LDA gives SeS2 (C2) (remark: doubtful: it relaxed to a cell whose proportions differ from the given one's by over 8%) a ΔH_mix from the P3221 end members Se and S of 25.24 meV/atom.

PET-OMat-S+D3(BJ) (machine-learned potential) predicts that Se2S (No. 5) (remark: doubtful: the cell and its end members may not have kept one structure) has a ΔH_mix from the P3221 end members Se and S of 25.90 meV/atom.

PBE+D3(BJ) gives SeS5 (No. 5) (remark: doubtful: the cell and its end members may not have kept one structure) a ΔH_mix from the P3221 end members Se and S of 14.16 meV/atom.